* CaZr2Ir2 (space group I4/mmm, tetragonal): r2SCAN meta-GGA Ca 3d partial density of states at the Fermi level per eV per Ca atom 0.39, Zr 4d partial density of states at the Fermi level per eV per Zr atom 0.97, Ir 5d partial density of states at the Fermi level per eV per Ir atom 0.21
* CaInGaBi (space group Pmmm): r²SCAN+rVV10 Ca 3d partial density of states at the Fermi level per eV per Ca atom 0.26, In 5s partial density of states at the Fermi level per eV per In atom 0.11, In 5p partial density of states at the Fermi level per eV per In atom 0.34, Ga 4s partial density of states at the Fermi level per eV per Ga atom 0.094, Ga 4p partial density of states at the Fermi level per eV per Ga atom 0.36, Bi 6s partial density of states at the Fermi level per eV per Bi atom 0.041
* Mg2Zn5Ga3 (space group Ibam, orthorhombic): r2SCAN meta-GGA Zn 3d partial density of states at the Fermi level per eV per Zn atom 0.008, Ga 4s partial density of states at the Fermi level per eV per Ga atom 0.032, Ga 4p partial density of states at the Fermi level per eV per Ga atom 0.34
* CaLa2HfP4 (space group P2/m): r2SCAN meta-GGA Ca 3d partial density of states at the Fermi level per eV per Ca atom 0.033, La 5d partial density of states at the Fermi level per eV per La atom 0.10, La 4f partial density of states at the Fermi level per eV per La atom 0.029, Hf 5d partial density of states at the Fermi level per eV per Hf atom 0.14, P 3p partial density of states at the Fermi level per eV per P atom 0.11
* vacancy-ordered double perovskite Rb2PdI6: r²SCAN+rVV10 Pd 4d partial density of states at the Fermi level per eV per Pd atom 0.054, I 5p partial density of states at the Fermi level per eV per I atom 0.23
* AgGa2Al3 (space group C2/m, monoclinic): r2SCAN meta-GGA Ag 4d partial density of states at the Fermi level per eV per Ag atom 0.072, Ga 4s partial density of states at the Fermi level per eV per Ga atom 0.13, Ga 4p partial density of states at the Fermi level per eV per Ga atom 0.31, Al 3p partial density of states at the Fermi level per eV per Al atom 0.24
* TbPd2Ge2 (space group I4/mmm, tetragonal): r2SCAN meta-GGA Tb 5d partial density of states at the Fermi level per eV per Tb atom 0.67, Pd 4d partial density of states at the Fermi level per eV per Pd atom 0.35, Ge 4s partial density of states at the Fermi level per eV per Ge atom 0.047, Ge 4p partial density of states at the Fermi level per eV per Ge atom 0.34
* Mg5RhIr2 (space group Pbam, orthorhombic): r2SCAN meta-GGA Rh 4d partial density of states at the Fermi level per eV per Rh atom 0.21, Ir 5d partial density of states at the Fermi level per eV per Ir atom 0.34